Calculated properties

According to PBEsol, In₃As₂Sb [P3m1] has a heat of formation of -0.1 eV atom⁻¹.

At the rev-vdW-DF2 level, a nanosheet of orthorhombic GeS [Pnma] (N = 3 layers) (remark: doubtful) shows a cleavage energy of 0.5 J m⁻².